CH3Br(ads) → CH3(ads) + Br(ads) on Si-terminated Mo5Si3(110) | rev-vdW-DF2 (remark: not checked against measurements) | energy of reaction with all species adsorbed separately -1.84 eV
reaction Al(CH3CH(CH2)CH3)3F* + ZrF3* → Al(CH3CH(CH2)CH3)2F* + Zr(CH3CH(CH2)CH3)F3* on Al-terminated D023-ZrAl3(110) | optB88-vdW//rev-vdW-DF2 (remark: this method puts whole depositions too far uphill) | energy of reaction with all species adsorbed separately -0.66 eV
ZnF2(110) with one added ZnF2 unit, ligand transfer F* + AlCl(CH3)2 → CH3* + AlFCl(CH3), which hands CH3 to the added Zn atom (originally bonded to 5 F), 1.65 nm² slab cell | RPBE//r2SCAN+rVV10 (remark: not checked against measurements; a surface atom is also pulled from its site) | reaction energy from the most strongly bound state found to the separated products 1.22 eV
hydrogen-terminated silicon (110) with one Si-H bond per top-layer atom, etch step (*Si)Si(OH)3 + H2O(g) + H2O(g) → *SiH + H2O(g) + Si(OH)4(g) (H2O breaking the last Si-Si back bond, with a second H2O as the proton's relay; once the site has reacted with 2 H2O), A_cell = 1.25 nm² | HSE06-D3(BJ)//r2SCAN+rVV10 (remark: not checked against measurements; may include the relief of strain in an etched pit) | energy of the separated products relative to the separated reactants -2.23 eV | ΔE (separated reactants → adsorbed products) -2.98 eV | E_des (both gaseous products together) 0.75 eV
organosilicate glass (SiCOH) with one methyl group to three Si (modelled as Si30C10O55H30), reaction Si-O + H2S → Si-SH + H-O of one molecule with one Si-O bond, at one 1.6 Å bond picked as typical, with the attacked Si bonded to 4 O, and the leaving O to 2 Si at an angle of 145° to the bond | PBE0-D3(BJ) on r2SCAN+rVV10 geometries (remark: the same calculation in r2SCAN+rVV10 missed its lab check on reaction energies; the glass is a bond-switching model) | ΔE_r with respect to the isolated gas molecule and the empty glass host (exothermic if < 0) 1.18 eV
Ti(CH3)Cl3* → Ti(CH3)Cl2* + Cl* on Si/Ti-terminated Ti5Si3(0001) | optB88-vdW//rev-vdW-DF2 (remark: this method puts whole depositions too far uphill; the program warned about an electronic state) | energy of reaction with all species adsorbed separately -1.83 eV
reaction Al(N(CH3)2)2I* → Al(N(CH3)2)I* + N(CH3)2* on Al/Cu-terminated η2-CuAl(001) (axes b < c < a) | r2SCAN+rVV10//rev-vdW-DF2 (remark: this method puts whole depositions too far uphill) | energy of reaction with all species adsorbed separately 0.39 eV
CH3C(CH)CH3* → CH3C(C)CH3* + H* on Al/Ru-terminated RuAl(110) | rev-vdW-DF2 (remark: not checked against measurements) | energy of reaction with all species adsorbed separately -0.50 eV